DFT results

With transition-state theory on HSE06-D3(BJ)//r2SCAN+rVV10, we obtain for the reaction [C7H5O2]* + MoCl5 → Cl* + [C7H5O2]MoCl4 at a full inhibitor layer of benzoic acid (bound by PhCOOH + NH2* → C7H5O2* + NH3; 4.3 per nm²), less one molecule per cell, on a-Si3N4 slab terminated by NH2 (4.3 nm⁻²) and NH (4.3 nm⁻²) (1.16 nm² cell, gas at 10 Pa) (remark: not checked against measurements; its edge-sharing tetrahedra may be unusually reactive; its electronic state is in doubt; one patch of a glass that a learned potential made; the slab has a lower form; with estimated vibrations) a log k (base 10, k in s⁻¹) for the surface reaction from the adsorbed state at 400 °C of -5.3.
Calculations on a positively charged hydrogen interstitial bound to N at the 180° domain wall on the (10-10) plane of wurtzite AlN (the zigzag inversion boundary IDB*, charge +1, one defect per 93 Å² of wall, wall moving held flat) with r2SCAN+rVV10 (remark: not checked against measurements; the defect partly reverses its neighbours; uncorrected for its images' field, which can attract the wall) yield an energy barrier for the domain wall to step through the defect in the easier direction of 2.502 eV, a barrier to the wall stepping through the defect in the less favourable direction of 3.247 eV, an overall barrier to wall passage through the defect, lower-barrier direction of 3.693 eV and a ΔE_barrier for the DW to pass the defect, overall, harder direction of 3.734 eV.
With ωB97M-V//ωB97X-D3(BJ), we obtain for the gas-phase dissociative ionization e⁻ + SiI(NMe2)3 → SiI(NMe2)2 + NMe2⁺ + 2 e⁻ (remark: not checked against measurements; a ground state's spin is unsure; the ion is taken intact, though it has a lower isomer) a thermodynamic threshold energy at 0 K of 12.99 eV.
Calculations on H* on clean β-Mo2N(001) (coverage 0.69 per nm²) with RPBE (remark: the same calculation in r2SCAN+rVV10 missed its lab check; the surface is metastable, as it has a lower form) yield a binding energy to the surface (negative if bound) of -2.59 eV and an Ead referenced to 0.5 H2 of -0.30 eV.
Calculations on an O atom (bonded to 1 Ga and 3 Zn; 3.89 Å from the defect) at interstitial H (charge -1; as a hydroxyl; nearest metals Zn at 2.4 Å, Zn at 2.4 Å, Zn at 2.5 Å, In at 2.7 Å and Ga at 2.8 Å) in amorphous InGaZnO4 with r2SCAN (remark: such values missed their lab check; a learned potential made the glass; metals trap two of the electrons, and in HSE06 such forms are almost never as stable as charge +1; includes a lasting rearrangement of the glass) yield an oxygen-17 quadrupolar coupling C_Q of -3.12 MHz and an EFG asymmetry parameter η of 0.69.
Calculations on S bound to the Co vacancy in cobalt aluminide (Pm-3m, cubic) with r2SCAN (remark: not checked against measurements; run without spin, though r2SCAN would give the crystal moments; the small cell strains the interstitial, raising its energy) yield a common logarithm of the vacancy content per matrix atom that puts half of the S in S–vacancy complexes at 100 °C of -49.7, a common logarithm of the vacancy content per matrix atom that puts half of the S in S–vacancy complexes at 400 °C of -27.7 and a common logarithm of the vacancy content per matrix atom that puts half of the S in S–vacancy complexes at 800 °C of -17.5.
With rev-vdW-DF2//r2SCAN+rVV10, we obtain for the reaction Hf(NMe2)4 → C8H23HfN4* + H* (by C-H scission; Hf(NMe2)4 = tetrakis(dimethylamido)hafnium) at a full inhibitor layer of pyridine (bound by pyridine → C5H4N* + H*; 3.8 per nm²) on pristine C54-TiSi2(001) (1.57 nm² cell) (remark: not checked against measurements; the slab has a lower form) an ETS relative to the separated reactants of 1.76 eV, an activation barrier from the adsorbed state of 2.36 eV, a shift of the transition-state energy by the inhibitor, inhibited less uninhibited surface, each at its best site of 4.01 eV and a reaction energy from the separated reactants to the adsorbed products of 0.88 eV.
With LAK ΔSCF on r2SCAN geometries, we obtain for an Al atom (bonded to 4 O at 1.78 to 1.80 Å; 3.2 Å into the amorphous Al2O3 from the electrode's outer plane) in a stack of TiN(001)/a-Al2O3/TiN(001) stack with 5.2 extra O atoms per nm² (remark: atoms' shifts narrowly missed their lab check; one small model of the interface; the stack has a lower, rebuilt form; the oxide's binding energies are probably too high) an Al 2p CEBE (zero at EF, scale calibrated to one measured line) of 74.14 eV.